(1-ethyl-1,4-cyclohexadiene)(ethylbenzene)ruthenium adsorbed on a full inhibitor layer of trimethoxy(propyl)silane (bound by Si(nPr)(OMe)3 + H* → SiC5H13O2* + CH4O; 2.8 per nm²), less one molecule per cell, on a-SiO2 with an OH site density of 4.1 sites/nm² (1.45 nm² cell) was studied in transition-state theory on r2SCAN+rVV10 (remark: not checked against measurements; one patch of a glass that a learned potential made; the slab has a lower form; with estimated vibrations), where its Arrhenius activation energy of molecular desorption (250 °C) equals 0.91 eV, its log10 of the prefactor of molecular desorption in s⁻¹ (250 °C) equals 19.1, its log10 of the rate constant of molecular desorption in s⁻¹ (150 °C) equals 8.2, its log10 of the rate constant of molecular desorption in s⁻¹ (250 °C) equals 10.3 and its log10 of the rate constant of molecular desorption in s⁻¹ (350 °C) equals 11.7. Trihydrido(trimethylamine)aluminium adsorbed on non-crystalline Si3N4 with 4.3 surface NH2 and 4.3 surface NH per square nanometer (1.16 nm² cell) was studied in transition-state theory on optB88-vdW//r2SCAN+rVV10 (remark: not checked against measurements; one patch of a glass that a learned potential made; the slab has a lower form), where its Arrhenius activation energy of molecular desorption (250 °C) equals 1.03 eV, its log10 of the rate constant of molecular desorption in s⁻¹ (150 °C) equals 5.2, its log10 of the rate constant of molecular desorption in s⁻¹ (250 °C) equals 7.6, its log10 of the rate constant of molecular desorption in s⁻¹ (350 °C) equals 9.2 and its log10 of the rate constant of molecular desorption in s⁻¹ (450 °C) equals 10.3.